Computed values

thorium impurity at the CSL Σ9 (221)[1-10] symmetric tilt boundary in fcc iridium, solute on the Ir site 1.7 Å away from the interface plane, boundary area of 0.89 nm² per solute atom
functional: r2SCAN
remark: this method missed its lab check
segregation energy from substitutional solution in bulk iridium (negative when the solute is bound): -1.31 eV